With r2SCAN, we obtain for CaLuAu2 (Fm-3m) a total magnetic moment per atom of 0.00 μB/atom.
With r2SCAN, we obtain for PbSiO4 (I41/amd, No. 141) an E_form of -1.86 eV atom⁻¹.